Q: What does HSE06 give for Cu1 K1 Rb1 Se4 V1 (C2)?
A: The calculated band gap E_g is 1.68 eV.